Calculated properties

RPBE-D3//r2SCAN+rVV10 predicts that SiHMe3 adsorbed on hydroxylated bixbyite In2O3(111), with 3.4 bridging OH per nm² (coverage 0.56 per nm², intact) (remark: not checked against measurements; at best metastable, as a reacted form is lower in r2SCAN+rVV10) has an electronic adsorption energy ΔE_ads, exothermic negative of -0.65 eV.

optB88-vdW//rev-vdW-DF2 gives RhH(CO)4 adsorbed on Rh(111) with an O precoverage of 10.2 nm⁻² (1.57 nm² cell) (remark: the same calculation in rev-vdW-DF2 missed its lab check on clean surfaces; it may split as it lands) an adsorbate binding energy (negative = attractive) of -1.56 eV.

r2SCAN+rVV10//rev-vdW-DF2 gives Mo(PhMe)2 adsorbed on Mo(110) precovered with 1.1 PhMe per nm² (1.75 nm² cell) (remark: the same calculation in rev-vdW-DF2 missed its lab check on clean surfaces) an adsorbate binding energy (negative = attractive) of -1.95 eV and a weakening of adsorption relative to the clean surface (positive if weaker) of 0.39 eV.

ωB97M-V//r2SCAN+rVV10 gives SiMe3(NHSiMe3) adsorbed on hydroxylated monoclinic HfO2(001), with 7.6 bridging OH per nm² (coverage 0.95 per nm², intact) (remark: not checked against measurements) an electronic adsorption energy ΔE_ads, exothermic negative of -1.08 eV.

r2SCAN+rVV10//rev-vdW-DF2 predicts that surface-bound AlH2(MeNC(Me)NMe) on Co(0001) (Me-amd: N,N'-dimethylacetamidinate) (remark: the same calculation in rev-vdW-DF2 missed its lab check) has an adsorbate binding energy (negative = attractive) of -2.47 eV and a reaction energy to form it from solid aluminum and gaseous CH4, NH3 and H2 of 2.29 eV.

r2SCAN+rVV10//rev-vdW-DF2 predicts that SiF3I adsorbed on Si-terminated ZrSi2(021) (c < a < b) (remark: the same calculation in rev-vdW-DF2 missed its lab check) has an adsorbate binding energy (negative = attractive) of -0.38 eV and an E_form using HF, SiH4, HI and H2 gases as references of -5.11 eV.

rev-vdW-DF2//r2SCAN+rVV10 predicts that CO adsorbed on Ge(111), with one H on each top Ge atom (coverage 0.80 per nm², intact) (remark: not checked against measurements) has an electronic adsorption energy ΔE_ads, exothermic negative of -0.07 eV.

r2SCAN+rVV10 gives BCl3 on H-terminated GaN(0001) with 0.75 ML H relative to the top-layer Ga atoms (coverage 0.95 per nm², intact) (remark: not checked against measurements; the slab has an unscreened polarization field; a bond of the surface opens) an electronic adsorption energy ΔE_ads, exothermic negative of -1.81 eV.